According to PET-MAD-S 1.6 (machine-learned potential), Sn₂CuAu in P3̄m1 has a V/N of 20.7 A^3/atom.

At the revPBE level, spinel Ga₂MgO₄ in Fd3̄m shows a V/N of 11.2 A^3/atom.

At the MACE-MPA-0+D3(BJ) (machine-learned potential) level, Al₅InAs₆ in P3m1 shows a V/N of 23.7 A^3/atom.

At the PBE+D3(BJ) level, ReNbS₂Te₂ in P6̄m2 (under 2 GPa pressure) shows a V/N of 20.3 A^3/atom.